r²SCAN gives the (111) face of Sc$_2$Ni$_2$Sn in Cmmm, no. 65 (treated as non-magnetic) a specific surface energy of 1.27 J/m^2. r²SCAN predicts that the (310) face of TaV$_5$C$_3$ in C2/m, no. 12 has a specific surface energy of 2.79 J/m^2. r²SCAN+rVV10 gives the (30-2) surface of AlSiO3(OH) in P21/c a specific surface energy of 1.56 J/m^2. r²SCAN gives the (010) surface of Fe3Al2B2 in Cmmm a specific surface energy of 1.87 J/m^2. r²SCAN gives the (210) face of YAl in Pm$\bar{3}$m, no. 221 a specific surface energy of 1.34 J/m^2. r²SCAN+D4 gives the (211) face of P$_4$Se$_5$ in Pna2$_1$, no. 33 a specific surface energy of 0.17 J/m^2. r²SCAN gives the (100) face of Fe$_7$Ga in I4/mmm, no. 139 a specific surface energy of 2.33 J/m^2. r²SCAN gives the (211) surface of chalcopyrite CuAlSe2 in I-42d a specific surface energy of 0.57 J/m^2. r²SCAN gives the (111) surface of ε-Ti2N in P42/mnm a specific surface energy of 2.49 J/m^2. r²SCAN predicts that the (331) face of pyrochlore Sc$_2$Ge$_2$O$_7$ has a specific surface energy of 1.66 J/m^2. r²SCAN gives the (221) face of CaRh in Pm$\bar{3}$m, no. 221 a specific surface energy of 1.12 J/m^2. r²SCAN predicts that the (111) face of Zr$_3$Cu$_3$C in Fd$\bar{3}$m, no. 227 has a specific surface energy of 1.85 J/m^2. r²SCAN predicts that the (12$\bar{3}$3) face of Fe$_7$Co$_2$ in P$\bar{3}$m1, no. 164 has a specific surface energy of 2.78 J/m^2. r²SCAN predicts that the (102) surface of Hf3Cr2Ga6 in Pmmn has a specific surface energy of 1.62 J/m^2. r²SCAN gives the (102) surface of RbZn4As3 in P4/mmm a specific surface energy of 0.34 J/m^2. r²SCAN+U gives the (121) surface of DyGaO3 in Pnma a specific surface energy of 1.46 J/m^2. r²SCAN predicts that the (10$\bar{1}$) face of Sc$_2$TiN$_3$ in C2/m, no. 12 has a specific surface energy of 1.39 J/m^2. r²SCAN+rVV10 predicts that the (010) face of CsLuCdTe$_3$ in Cmcm, no. 63 has a specific surface energy of 0.29 J/m^2. r²SCAN+rVV10 predicts that the (101) surface of Cd3Se2S in Cc has a specific surface energy of 0.51 J/m^2. r²SCAN gives the (010) surface of CaTi2N3 in Immm a specific surface energy of 1.28 J/m^2. r²SCAN gives the (0001) face of SrMg$_2$P$_2$ in P$\bar{3}$m1, no. 164 a specific surface energy of 0.78 J/m^2. r²SCAN gives the (110) face of L12 Pt$_3$In a specific surface energy of 1.58 J/m^2. r²SCAN predicts that the (221) face of H8 La3 Th1 in Pm-3m, no. 221 has a specific surface energy of 0.97 J/m^2. PBEsol gives the (210) surface of TiGe in Pnma a specific surface energy of 1.31 J/m^2. r²SCAN predicts that the (010) face of CoGeO$_3$ in C2/c, no. 15 has a specific surface energy of 1.01 J/m^2. r²SCAN gives the (111) face of VNiGe in Pnma, no. 62 a specific surface energy of 2.10 J/m^2. r²SCAN+rVV10 predicts that the (110) surface of P2O3F4 in Cmcm (remark: perhaps lowered by a distortion) has a specific surface energy of 0.11 J/m^2. r²SCAN gives the (151) face of V$_5$B$_6$ in Cmmm, no. 65 a specific surface energy of 3.48 J/m^2. r²SCAN gives the (310) face of ye'elimite (Ca$_4$Al$_6$O$_{12}$(SO$_4$)) in I$\bar{4}$3m, no. 217 (remark: may be polar) a specific surface energy of 1.41 J/m^2. r²SCAN+rVV10 gives the (311) surface of SiSe in Fm-3m (remark: perhaps lowered by a distortion) a specific surface energy of 0.35 J/m^2. r²SCAN predicts that the (010) face of Y$_2$MnCrO$_6$ in P2$_1$/c, no. 14 has a specific surface energy of 1.53 J/m^2. r²SCAN predicts that the (100) face of Zr$_9$S$_2$ in I4$_1$/amd, no. 141 has a specific surface energy of 1.66 J/m^2.